Calculated properties

Ga3Al3B2As8 (R3m) by r2SCAN meta-GGA (remark: without LO-TO splitting) → maximum zone-center phonon frequency (no LO-TO splitting) 660 cm⁻¹
RuIrAu2 (I-4m2) by DFT-LDA (remark: without LO-TO splitting) → maximum zone-center phonon frequency (no LO-TO splitting) 204 cm⁻¹
LaYPdZn (F-43m) by HSE06 hybrid DFT (remark: without LO-TO splitting) → maximum zone-center phonon frequency (no LO-TO splitting) 134 cm⁻¹
TaMnIrAl (F-43m), +0.75% uniaxial strain along [111] by r2SCAN meta-GGA (remark: without LO-TO splitting) → maximum zone-center phonon frequency (no LO-TO splitting) 320 cm⁻¹
CdZn4STe4 (I-4) by MACE-MPA-0 (machine-learned potential) (remark: without LO-TO splitting) → maximum zone-center phonon frequency (no LO-TO splitting) 253 cm⁻¹
In2Ga2AsP3 (P3m1) by r2SCAN meta-GGA (remark: without LO-TO splitting) → maximum zone-center phonon frequency (no LO-TO splitting) 364 cm⁻¹
MgZn2S2Se (P3m1) by PET-MAD-S 1.6 (machine-learned potential) (remark: without LO-TO splitting) → maximum zone-center phonon frequency (no LO-TO splitting) 362 cm⁻¹
Cd2Zn3Se3Te2 (R3m), -1% biaxial strain in the (11-20) plane by DFT (PBEsol) (remark: without LO-TO splitting) → maximum zone-center phonon frequency (no LO-TO splitting) 231 cm⁻¹